Computed values

| Compound | Symmetry | Theory | Energy separation between the two highest valence bands [eV] |
|---|---|---|---|
| tetragonal Ag$_{2}$HgO$_{4}$ | I4$_{1}$/a | r²SCAN | 0.01 |
| Cs2SrSnCl6 | Fm-3m | r2SCAN+rVV10 | 1.86 |
| Cs4PdAs2S8 | P-1 | r2SCAN+rVV10 | 0.00 |
| trigonal SbTeCl | P3m1 | r2SCAN+rVV10 | 0.92 |